Computed values

crystal  system  functional  remark  mean ICOHP of the intact back bonds to Si, Ti before the modification (surface Si bonded to 1 Br of the added atoms) [eV]  mean ICOHP of the intact back bonds to Si, Ti after the modification (surface Si bonded to 1 Br of the added atoms) [eV]
C54-TiSi2(001), restructured from the clean surface, after adsorbing 11.5 Br per nm²  1.57 nm² cell  r2SCAN+rVV10  a rebuilt layer, which a real surface needn't reach; from a provisional projection  -3.21  -2.29